{"compound": "hydroxylated α-cristobalite SiO2(101) with 4.9 single silanols per nm²", "system": "etch step (*O)3Si(OH) + HF(g) + H2O(g) → (*O)3SiF + H2O(g) + H2O(g) (HF replacing OH, with H2O as the proton's relay), lateral cell area of 1.63 nm²", "method": "rev-vdW-DF2//r2SCAN+rVV10", "remark": "not checked against measurements", "co-adsorption energy of both molecules before reaction (negative if bound) [eV]": -1.37, "reaction energy (from the separated reactants to the separated products) [eV]": -0.20, "reaction energy (from the separated reactants to the separated products, at the best site found) [eV]": -0.30, "reaction energy (from the separated reactants to the adsorbed products, before desorption) [eV]": -1.35, "desorption energy of both gaseous products [eV]": 1.15}